Simulation summary

| formula | symmetry | case | functional | V/N [Å3/atom] |
|---|---|---|---|---|
| WPtRhCo | Ama2 | 1:1 superlattice | DFT (r2SCAN) | 13.8 |